Task: estimate the MACE-MPA-0 (machine-learned potential) result for Cr₃GaC in Cmcm, no. 63.
Answer: polycrystalline shear modulus in the Voigt-Reuss-Hill approximation 82.77 GPa, isotropic Young's modulus in the Voigt–Reuss–Hill (VRH) scheme 213.4 GPa, Poisson's ratio from the Hill-averaged bulk and shear moduli 0.289, polycrystalline longitudinal sound velocity 6.299 km s⁻¹, shear sound speed (polycrystalline) 3.431 km s⁻¹ and Debye characteristic temperature from elastic data 508.9 K

Q: What does r²SCAN+D3(BJ) give for TaNbCl6Br2 in C2?
A: The polycrystalline shear modulus in the Voigt-Reuss-Hill approximation is 9.49 GPa, the isotropic Young's modulus in the Voigt–Reuss–Hill (VRH) scheme is 24.29 GPa, the E_mix (ref. NbCl₃Br and TaCl₃Br, both C2/m) is -2.825 meV/atom and the Poisson's ratio from the Hill-averaged bulk and shear moduli is 0.280.

Task: estimate the MACE-MPA-0 (machine-learned potential) result for Co₂CuSn₄ in R-3m, no. 166.
Answer: polycrystalline shear modulus in the Voigt-Reuss-Hill approximation 38.07 GPa, isotropic Young's modulus in the Voigt–Reuss–Hill (VRH) scheme 100.1 GPa, elastic constant C11 137.6 GPa, elastic constant C12 65.57 GPa, elastic constant C13 63.64 GPa and elastic constant C33 151.3 GPa

Task: estimate the PET-OMAD-S (machine-learned potential) result for In₃La₂YGa₃ in Amm2, no. 38.
Answer: polycrystalline shear modulus in the Voigt-Reuss-Hill approximation 26.04 GPa, isotropic Young's modulus in the Voigt–Reuss–Hill (VRH) scheme 68.39 GPa, highest Γ-point phonon frequency of the simulation cell 196.2 cm^-1, E_mix (ref. InYGa and InLaGa, both P-62m) 7.924 meV/atom, Poisson's ratio from the Hill-averaged bulk and shear moduli 0.313 and polycrystalline longitudinal sound velocity 3.665 km s⁻¹